Computed values

- fluorine-terminated m-HfO$_{2}$(-111) with a F surface density of 18.3 nm⁻², ligand transfer F* + BCl3 → Cl* + BFCl2, which hands Cl to a top Hf atom (originally bonded to 5 F and 3 O), 1.31 nm² supercell: r2SCAN+rVV10 (remark: a surface atom is also pulled from its site; the product has a lower form; the starting site has a lower form; the surface is metastable, as it has a lower form) product-state length of the new Cl-Hf bond 2.29 Å